Calculated properties

Crystal, Space group, Case, Theory, Remark, Result
aluminum nitride AlN, P63mc, "ordered substitutional alloy with P occupying 1/8 of the N sites, wurtzite, charge-neutral Al8N7P supercell, space group P3m1, uniaxial tension along [0001], other stress components relaxed", r2SCAN, -, lateral strain ε_lat normal to the plane containing the load axis and [2-1-10] at 1% longitudinal tensile strain -0.2 %; lateral strain ε_lat normal to the plane containing the load axis and [2-1-10] at 2.5% longitudinal tensile strain -0.5 %; lateral strain ε_lat normal to the plane containing the load axis and [2-1-10] at 5% longitudinal tensile strain -0.8 %; lateral strain ε_lat normal to the plane containing the load axis and [2-1-10] at 7.5% longitudinal tensile strain -1.1 %; lateral strain ε_lat normal to the plane containing the load axis and [2-1-10] at 10% longitudinal tensile strain -1.4 %; lateral strain ε_lat normal to the plane containing the load axis and [2-1-10] at 11.2% longitudinal tensile strain -1.5 %
gallium arsenide GaAs, F-43m, "[111] tensile test at a constant confining pressure of 8 GPa, other stresses relaxed, stress and strain measured from the hydrostatically compressed state", r2SCAN, -, lateral strain ε_lat normal to the plane containing the load axis and [1-10] at 25% longitudinal tensile strain -2.8 %
Si, Fd-3m, "under a constant hydrostatic pressure of 8 GPa, in tension along [100], other stresses relaxed, stress and strain counted from the hydrostatic state", r2SCAN, past the first instability in r2SCAN, lateral strain in the [010] direction at 22.5% elongation -5.4 %; lateral strain in the [010] direction at 23.8% elongation -6.1 %; lateral strain in the [010] direction at 25% elongation -6.7 %; lateral strain in the [010] direction at 26.2% elongation -7.6 %; lateral strain in the [010] direction at 27.5% elongation -8.5 %